Calculated properties

Au<sub>5</sub>CaLa<sub>4</sub> (P4/mmm, no. 123) was studied in r²SCAN, where its shear modulus equals 21.5 GPa, its elastic modulus (E) equals 58.0 GPa, its Poisson ratio equals 0.35, its density equals 9.99 g/cm3, its bulk modulus under hydrostatic loading equals 64.8 GPa and its elastic anisotropy index Aᵁ equals 0.01. SrLaPt2As2 (P-3m1) was studied in r²SCAN, where its shear modulus equals 40.1 GPa, its elastic modulus (E) equals 105 GPa, its Poisson ratio equals 0.31, its density equals 9.17 g/cm3, its bulk modulus under hydrostatic loading equals 86.8 GPa and its elastic anisotropy index Aᵁ equals 0.47. In the lab, GdO6SbSr2 (tetragonal) shows a density of 6.42 g/cm³. double perovskite GdO<sub>6</sub>SbSr<sub>2</sub> was studied in r²SCAN, where its shear modulus equals 73.0 GPa, its elastic modulus (E) equals 187 GPa, its Poisson ratio equals 0.28, its density equals 6.37 g/cm3, its bulk modulus under hydrostatic loading equals 142 GPa and its elastic anisotropy index Aᵁ equals 0.18. CaCuNi<sub>4</sub> (P-6m2, no. 187) was studied in r²SCAN, where its shear modulus equals 67.3 GPa, its elastic modulus (E) equals 173 GPa, its Poisson ratio equals 0.28, its density equals 6.90 g/cm3, its bulk modulus under hydrostatic loading equals 133 GPa and its elastic anisotropy index Aᵁ equals 0.09.